crystal; space group; method; result
CH3OSCl; P21/c; r2SCAN+rVV10 shifted to the HSE06 gap; "onset of direct absorption at 1 per μm 3.33 eV; computed onset above band gap 0.01 eV; onset of direct absorption at 10 per μm 3.81 eV; direct absorption at 589 nm 0.00 per μm; efficiency of an ideal solar cell 0.5 μm thick by direct absorption 2.0 %"
ScFe3Ge2; P63/mmc, hexagonal; r2SCAN; "magnetisation 0.87 T; spin polarisation at Fermi level -27 %"